First-principles data

| Crystal | System | Theory | Remark | Result |
|---|---|---|---|---|
| dissociative attachment of an electron to an isolated Ni(NH2) molecule yielding NH2⁻ and atomic Ni | - | r2SCAN-D4//ωB97X-D3(BJ) | not checked against measurements; the double hybrid and the other functionals disagree; an electronic state is unsure | reaction threshold energy from thermochemistry at 0 K 2.27 eV |
| reaction Rh(C2H4)2(Cp)* → Rh(C2H4)(Cp)* + C2H4* on Rh(111) precovered with 3.8 NH per nm² | slab area 1.57 × 10⁻¹⁴ cm² per cell | harmonic transition-state theory on RPBE//rev-vdW-DF2 | any barrier to entering the layer is left out; only an estimate, as no saddle converged; may be too fast, as any rise to the separated fragments isn't counted | log10 γ (reaction probability per gas-phase collision with the surface, no blocking by the layer, 300 °C) -17.6 |
| isolated neutral Al–Si diatomic system | zero of energy at infinitely separated atoms, lowest electronic state obtained | scalar-relativistic LDA | not checked against measurements | V(r = 1.5 Å) 6.267 eV; V(r = 1.6 Å) 3.225 eV; V(r = 1.8 Å) -0.395 eV; V(r = 2 Å) -2.088 eV; V(r = 2.2 Å) -2.933 eV |
| amorphous ternary oxide containing gallium and zinc in a mole ratio of 5 to 1 | O atom (bonded to 3 Ga at 1.85 to 1.93 Å), defect-free, melt-quenched sample 1 | r2SCAN with semicore states | such values missed their lab check; a learned potential made the glass | ¹⁷O QCC (C_Q) 5.54 MHz |
| CHCOH on Ru(0001) | - | rev-vdW-DF2 | - | change in zero-point energy upon adsorption 0.06 eV; sum of net atomic Bader charges over the adsorbate -0.58 e; work-function difference between the surface with and without the adsorbate, one adsorbate per 1.02 nm² -0.26 eV; largest harmonic frequency of the adsorbed species 3583 1/cm |
| gas-phase dissociative ionization e⁻ + GeH3Et → GeH2Et⁺ + H + 2 e⁻ | - | PBE0-D3(BJ)//ωB97X-D3(BJ) | not checked against measurements | reaction threshold energy from thermochemistry at 0 K 10.64 eV |
| amorphous InGaZnO4 (cooled at 270 K/ps) | O atom (bonded to 2 In, 1 Ga and 1 Zn; 3.70 Å from the defect) at interstitial H (charge -1; as H on metal; nearest metals Ga at 1.6 Å, Zn at 2.3 Å, Zn at 2.5 Å, In at 3.1 Å and Ga at 3.1 Å) | r2SCAN | such values missed their lab check; a learned potential made the glass; usually not the lowest form at this charge | ¹⁷O QCC (C_Q) 1.66 MHz; asymmetry parameter of the nuclear quadrupole interaction 0.72 |
| Ir(111), with a quarter layer of O in fcc hollows (2×2) | F atom (bonded to Ir of the surface) of reacted hexafluorobutadiene (split into F (on Ir) and C4F5 (on Ir and O)), coverage 0.98 per nm² | RPBE ΔSCF on r2SCAN+rVV10 geometries | not checked against measurements; other products may be lower | chemical shift ΔEb of the F 1s photoelectron line against C4F6 vapour (F on C, 1.31 Å from its non-hydrogen neighbour) once the substrate's work function before adsorption is added -6.93 eV |